Simulation summary

At the r²SCAN+rVV10 level, Si(OEt)4 adsorbed on bare anatase TiO2(101) (molecularly adsorbed at 0.52 per nm²) (remark: at best metastable, as a reacted form is lower in r2SCAN+rVV10) shows a deformation energy of the substrate of 0.38 eV, an adsorbate distortion energy of 0.42 eV, an adsorbate-surface interaction energy relative to the deformed fragments of -2.55 eV and an Ec^nl contribution to E_ads of -0.75 eV.
At the LC-ωPBE level, a near-interface N dangling bond with two Si back bonds for Si3N4 on polar-oriented Al0.25Ga0.75N (1.8 Å into the amorphous Si3N4 from interface 2, the N face, (000-1), of Al0.25Ga0.75N against Si3N4, total charge 0, reaction: among the atoms of N• + H2, a step that breaks N-H and N-H and forms N-Si, N-H and Si-H) (remark: one path at one site in one model; a more direct path may be much lower; the dangling bond's spin starts on another atom; more than one step, with one saddle converged; not checked against measurements) shows a forward activation energy of 2.40 eV.
At the HSE06 level, substitutional cobalt on the gallium site (Co(Ga)) in alpha-GaN (charge 0, spin 2, about Cs symmetry, nucleus: Ga with 4 N at 1.94 to 1.96 Å, 3.18 Å from the atom with the most spin, mean of 2 alike) (remark: the isotropic part lacks core polarization) shows an isotropic hf interaction constant a of ⁶⁹Ga of -1.18 MHz and a ⁶⁹Ga anisotropic hyperfine parameter b (A∥ = a + 2b) of 0.93 MHz.
According to transition-state theory on optB88-vdW//r²SCAN+rVV10, the reaction MoO2Cl2 → MoO2Cl* + Cl* at a full inhibitor layer of acetylacetone (enol) (bound by Hacac → C5H7O2* + ½ H2; 2.4 per nm²) on clean Pt(111) (cell footprint 1.67 nm², gas pressure set to 10 Pa) (remark: not checked against measurements; a higher saddle may lie on the way; an unconfirmed saddle; the inhibitors move aside, over an unknown barrier; with estimated vibrations) has an Arrhenius activation energy at 400 °C, relative to the adsorbed state of 0.55 eV, a log10 of the rate constant from the adsorbed state in s⁻¹ at 400 °C of 9.1, a log10 of the reverse rate constant in s⁻¹ at 400 °C of 9.5 and a log₁₀ of the forward reaction rate per surface site (s⁻¹) at 400 °C, back reaction ignored of 1.2.
At the RPBE//r²SCAN+rVV10 level, Cu(111) + 6.1 S/nm² (adsorbed on the bare surface) (0.66 nm² surface cell) (remark: r2SCAN+rVV10 missed its lab check on level shifts) shows a φ of 5.70 eV and a shift in work function (ΔΦ) caused by the surface modification of 1.04 eV.
According to HSE06, silicon on the hafnium site (Si(Hf)) in hafnon (HfSiO4) (-1 charge state, S = 1/2, symmetry close to C1) has a combined contribution of all hafnium atoms to the net spin magnetisation of 0.01 electrons, a combined contribution of all oxygen atoms to the net spin magnetisation of 0.35 electrons and a combined contribution of all silicon atoms to the net spin magnetisation of 0.64 electrons.
According to optB88-vdW//rev-vdW-DF2, the elementary step N2H4* → NH2NH* + H* on CH2CHCH2-covered Rh(111) with 3.0 preadsorbed CH2CHCH2 per nm² (surface cell area 1.01 nm²) (remark: the same calculation in rev-vdW-DF2 missed its lab check on clean surfaces' barriers; any barrier to entering the layer is left out) has a transition-state energy relative to the gas-phase reactant of -0.31 eV.
According to rev-vdW-DF2, HCp adsorbed on the ruthenium (10-15) surface has a change in zero-point energy upon adsorption of 0.02 eV, an adsorbate net charge from Bader charge analysis of -0.26 e, a work function shift on adsorption at 1 adsorbate per 1.35 nm² of -0.41 eV and a highest adsorbate normal-mode frequency (harmonic approximation) of 3095 cm⁻¹.
According to PBEsol on HSE06 geometries, a vacancy–boron defect pair (V(Al)–B(Al)) in wurtzite AlN (charge -2, spin 1/2, about C1 symmetry, nucleus: N with 1 B at 1.68 Å and 3 Al at 1.92 to 1.94 Å, 2.5 Å from the atom with the most spin) has a ¹⁴N Fermi contact hyperfine constant of 13.7 MHz, a ¹⁴N dipolar HFCC A_dip (A∥ = A_iso + 2A_dip) of 4.14 MHz, a ¹⁴N NQCC of 1.43 MHz and an atomic spin population (Voronoi partitioning) of 0.080 electrons.
At the PBEsol on r²SCAN+rVV10 geometries level, Ruddlesden-Popper Sr4Ti3O10 ((001) film at +0.5% biaxial strain, space group I4/mmm, the ideal Ruddlesden-Popper cell's axes a ≤ b) (remark: not checked against measurements) shows an avg. O Born effective charge (BEC, aa component) of -3.11 e, a bb component of the Born effective charge tensor averaged over O sites of -3.11 e and an average dynamical effective charge of oxygen in the c direction of -2.94 e.
According to r²SCAN ΔSCF, the O atom (of those within 4 Å) whose 1s level changes most at an O vacancy holding one H (charge +1) in a-InGaZnO (In:Ga:Zn = 3:2:1) (remark: not checked against measurements; a learned potential made the glass; without the cell's charged background, about 0.2 eV higher per unit of positive charge; some sites include a lasting rearrangement of the glass) has a mean O 1s binding energy of 6 sites minus that of all O atoms in the defect-free film of 0.75 eV, an O 1s BE shift vs. the defect-free film's O mean (lowest of 6 sites) of -0.19 eV and an Eb(O 1s, highest of 6 sites) − Eb(O 1s, defect-free film mean) of 1.57 eV.
At the HSE06 on r²SCAN+rVV10 geometries level, a freestanding (101)-oriented HfO2 thin film 4 cation layers thick, cut from the ferroelectric orthorhombic Pca2_1 phase (c-axis polarization, per 36 Å² cell: 1 extra OH⁻ on the positive side, 1 extra H⁺ on the negative side) (remark: not checked against measurements; sensitive to the arrangement of H; the k-mesh can miss a band edge) shows an ionization potential of the positively poled surface of 6.85 eV, an E_vac − E_VBM at the negative polar surface of 6.95 eV, an EA (positive polar face) of 1.46 eV, an EA (negative polar face) of 1.56 eV and a calculated energy gap (counting any surface states) of 5.39 eV.
According to ωB97M-V/SMD//B3LYP-D4, the aqueous cleavage of the Sc-O bond of Sc(OH)2(H2O)-OSc(OH)2(H2O) (a cluster model of Sc2O3) by HF (3 further explicit waters, etchant at 1 mol/L, a path on which the metal first binds the new group) (remark: this method missed its lab check; includes the metal's uptake of water; the metal may hold too few waters; forms with a further bridge, which can be much lower, were left out) has a reactant-complex free energy at 25 °C, referenced to the free reactants of -71.7 kJ/mol, a G(TS1) − G(separated reactants) for Sc–F formation at 25 °C of -45.7 kJ/mol, a ΔG of the first intermediate (bond unbroken, new non-aqua ligand on the metal) vs. separated reactants at 25 °C of -120.5 kJ/mol, a ΔG(TS2, 2 H transfers) vs. separated reactants at 25 °C of -73.9 kJ/mol, a Gibbs free energy of the second intermediate (bond intact, new non-water ligand on the metal) relative to the separated reactants at 25 °C of -81.3 kJ/mol and a Gibbs free energy change from the isolated reactants to transition state 3 (scandium–oxygen bond scission) at 25 °C of -65.8 kJ/mol.
At the r²SCAN level, rs-GaN with 4.17 cation% In (zero external stress, random alloy modelled by one Ga46In2N48 SQS) (remark: the same calculation in r2SCAN+rVV10 missed its lab check) shows a relative energy with respect to the wurtzite phase of 932.1 meV per formula unit.
According to B2GP-PLYP-D3(BJ)//ωB97X-D3(BJ), the gas-phase dissociation AsH2(SMe) → AsH(SMe) + H (remark: not checked against measurements) has a BDE at 0 K of 2.75 eV.
At the transition-state theory on rev-vdW-DF2//r²SCAN+rVV10 level, the reaction Mo(CO)6 → Mo(CO)5* + CO (neutral ligand's displacement) on β-Si3N4(0001) with 6.0 surface NH2 and 6.0 surface NH species per square nanometre (1.50 nm² surface cell) (remark: not checked against measurements) shows a log10 of the rate constant in s⁻¹ from the adsorbed state at 300 °C of 0.3 and a log10 of the rate constant in s⁻¹ from the adsorbed state at 400 °C of 2.1.
According to HSE06 on r²SCAN geometries, an O atom (bonded to 1 In, 1 Ga and 1 Zn; 2.98 Å from the defect) at an O vacancy (charge 0; the missing O was bonded to 2 In and 1 Ga; nearest metals Ga at 1.5 Å, In at 1.8 Å, In at 2.5 Å, Ga at 3.4 Å and Zn at 3.5 Å) in a-InGaZnO (In:Ga:Zn = 3:1:2) (remark: such values missed their lab check; a learned potential made the glass) has a nuclear quadrupole coupling constant C_Q of ¹⁷O of 5.41 MHz.
At the rev-vdW-DF2//r²SCAN+rVV10 level, AlMe2Cl adsorbed on fluorinated bixbyite Y2O3(111), with 3.1 bridging F per nm² (molecularly adsorbed at 0.52 per nm²) (remark: not checked against measurements; counts from the monomer, though the vapour can be largely dimers) shows an adsorption energy (negative if bound) of -2.64 eV.
At the ωB97M-V//ωB97X-D3(BJ) level, the gas-phase fragmentation of LuOF⁺ to O⁺ and neutral LuF (remark: not checked against measurements) shows a dissociation energy D_0 of 10.35 eV.
According to PBEsol, substitutional carbon on the indium site (C(In)) in bixbyite In2O3 [Ia-3, no. 206] (In position with site symmetry C2, charge state q = +1, C off-centre in the optimised geometry, similar to an interstitial with a neighbouring vacancy) (remark: rough, as an atom is too loosely held to be harmonic) has a C self-force constant along the softest principal axis of 22.1 eV/Å², an on-site force constant of C along the intermediate principal axis of 54.5 eV/Å² and an on-site force constant of C along the stiffest direction of 68.0 eV/Å².
At the HSE06 level, interstitial O in amorphous Ga-Zn-O with an Ga/Zn atomic ratio of 5/1 (site whose q = 0 relaxed structure is a peroxide, Ga–O distances 2.06 and 2.07 Å to one O and 1.93 and 2.06 Å to its partner, n-type limit with EF at the CBM, ½O2 reservoir) (remark: a learned potential made the glass; not checked against measurements, and a related check on crystals missed; one site in one model) shows a defect formation energy E^f[X^q] for q = 0 of 0.73 eV and a defect formation energy E^f[X^q] for q = -2 of -2.55 eV.
According to rev-vdW-DF2, the reaction CH2N* → HCN* + H* on Co(0001) (remark: this method missed its lab check) has an Ea from the adsorbed reactant of 0.81 eV.
According to DD-r²SCAN, arsenic hopping between interstitial positions in α-CaF2 (path: the lowest for long-range travel within one plane, charge -1) (remark: a rival form or path lies close; not checked against measurements) has a migration volume (positive if pressure raises the barrier) of 1.9 Å3, a lowest slope of migration energy vs. tensile biaxial strain in the (001) plane among hop orientations of -48 meV/%, a biaxial strain sensitivity of the activation energy for migration, (001) plane, tension positive, signed maximum over orientations of 29 meV/%, a lowest (signed) strain coefficient of the migration energy among orientations, under uniaxial tension along [110] of -97 meV/% and a largest (most positive) strain coefficient of the migration energy among orientations, under uniaxial tension along [110] of 70 meV/%.
At the RPBE//r²SCAN+rVV10 level, the etch step (*Si)SiF3 + HCl(g) → *SiH + SiClF3(g) (HCl breaking the last Si-Si back bond; once the site has reacted with 2 HF) on Si(100)-(2×1), with one H on each dimer atom (1.18 nm² cell) (remark: r2SCAN+rVV10 missed its lab check on barriers; a lower path may exist; other bonds change too) shows a ΔE‡ relative to the adsorbed state of 2.09 eV, an ETS relative to the separated reactants of 2.12 eV and an Ea,rev (from the adsorbed products) of 2.34 eV.